Simulation summary

With RPBE, we obtain for Pt/Ta(110), single adatom at a close-packed step (remark: the same calculation in r2SCAN+rVV10 missed its lab check on barriers) a hopping barrier on the upper terrace of 0.630 eV, a hopping barrier along the step's foot of 0.563 eV, a barrier for descending the step by a hop, from its upper edge of 0.963 eV, a Ehrlich-Schwoebel barrier by a hop (descent saddle less terrace saddle) of 0.456 eV, a barrier for descending the step by exchange, from its upper edge of 0.996 eV and a Ehrlich-Schwoebel barrier by exchange (descent saddle less terrace saddle) of 0.489 eV.
Calculations on an O atom (neighbours Ga at 1.91 Å (which has 4 O), Zn at 2.08 Å (4 O), In at 2.25 Å (5 O), In at 2.31 Å (5 O); 2.26 Å from the defect) at an O vacancy (charge +2; the missing O was bonded to 1 In and 2 Ga; nearest metals In at 2.2 Å, Ga at 2.2 Å, Ga at 2.3 Å, In at 3.4 Å and Zn at 3.4 Å) in non-crystalline In–Ga–Zn oxide with [In]:[Ga]:[Zn] = 2:3:1 with r2SCAN with a full core hole (remark: such values missed their lab check; a learned potential made the glass) yield a shift of the onset of the O K-edge absorption (relative to the same atom without the defect) of 0.23 eV and a shift of the centroid of the O K-edge absorption (relative to the same atom without the defect) of -0.57 eV.
Calculations on the reaction SiH2I2* → SiH2I* + I* on Si-terminated NbSi2(10-12) precovered with 9.1 Cl per nm² (1.53 nm² cell) with rev-vdW-DF2 (remark: this method missed its lab check on clean surfaces' barriers; the layer has a lower arrangement that the search missed; the surface itself rearranges; counts from the reactant's rearranged layer; the top may be too high, as its layer is in a higher form than the reactant's; the search may have missed a lower arrangement of the layer; may include a further rebuilding of the surface) yield an energy of the transition state relative to the gas-phase reactant of 2.33 eV.
Calculations on the point defect Ru<sub>Si</sub> in zinc-blende SiGe in #216 (ordered alloy, charge state 0) with r²SCAN (remark: such values missed their lab check; metastable, as the same atoms form a lower defect; one k-point can split like atoms by about 0.3 eV; the frozen core may make Si's shifts 10 to 20% too large) yield an initial-state Si 2p binding-energy shift from the perfect crystal (mean over 12 atoms 3.9 Å from the defect's centre) of -0.05 eV.
With optB86b-vdW, we obtain for a bilayer of GaSe-type Ga2SSe (Se-Ga-Ga-S from the bottom) on ZrS2 in AbC CaaC stacking (stacking listed bottom to top, anions in uppercase, layers strained to a common in-plane lattice constant) (remark: not checked against measurements) an electrostatic potential step (vacuum above minus below) of -76.6 mV.
Calculations on the band of the symmetric Ru-C stretch of C bonded to O and Ru (one mode per cell) at the reacting site after the step O-H* + RuCpEt(CO)2 → O-Ru(C5H5)(CO)2* + C2H6 on α-cristobalite SiO<sub>2</sub>(101) slab bearing 4.9 single silanols (≡Si-OH) per square nanometer of surface (A<sub>cell</sub> = 1.6 nm²) with r2SCAN+rVV10 (remark: such values missed their lab check in r2SCAN+rVV10; the product may have lower forms; less sure, as it couples to atoms that were held) yield a harmonic wavenumber of 494 cm-1 and a harmonic wavenumber with D in place of H of 492 cm-1.
Calculations on an I atom (in H2ISi; bonded to Si, and to Al of the surface) of reacted SiH2I2 (split into H2ISi (on Al and N) and I (on Al)) on bare, unpassivated (10-10) AlN (1.08 nm⁻² coverage) with PBEsol ΔSCF on r2SCAN+rVV10 geometries (remark: not checked against measurements; other products may be lower) yield a core-level I 3d5/2 binding-energy shift (relative to I bonded to Si in gaseous SiH2I2) of -1.34 eV.
Calculations on the Zr<sub>Hf</sub>–Zr<sub>Hf</sub> center in baddeleyite-type hafnium oxide (charge -1, spin 1/2, about C1 symmetry, nucleus: Hf with 7 O at 2.04 to 2.26 Å, 3.56 Å from the atom with the most spin) with r2SCAN on HSE06 geometries (remark: hardly checked against measurements for such a metal; the isotropic part lacks core polarization) yield an isotropic ¹⁷⁷Hf hyperfine coupling a of 6.83 MHz and an axial ¹⁷⁷Hf hyperfine coupling b (A∥ = a + 2b) of -0.31 MHz.